Formula  Space group  Theory  Ge root mean square displacement (1D RMSD) at 0 K [Å]  S root mean square displacement (1D RMSD) at 0 K [Å]
germanium disulfide  I-42d  r²SCAN  0.043  0.057